DFT results

| crystal | symmetry | system | functional | result |
|---|---|---|---|---|
| RuNiSi2 | P21 | +1% axial strain in the [010] direction | r2SCAN meta-GGA | longest Ni–X distance (X = first-shell neighbor) 2.883 angstrom; mean transverse normal strain -0.340 % |
| PdNiSi2 | Pmn21 | under biaxial strain of -2.4% in the (010) plane | DFT (PBEsol) | longest Ni–X distance (X = first-shell neighbor) 2.883 angstrom; strain component in the direction normal to (010) 2.720 % |
| Ni4ZnO5 | Immm | +1% biaxial strain in the (001) plane | DFT (PBE) | longest Ni–X distance (X = first-shell neighbor) 2.142 angstrom; strain component in the direction normal to (001) -1.045 % |
| RuPtNi2Ge4 | Pm | +1.2% biaxial strain in the (001) plane | DFT (PBEsol) | longest Ni–X distance (X = first-shell neighbor) 2.958 angstrom; strain component in the direction normal to (001) -1.430 % |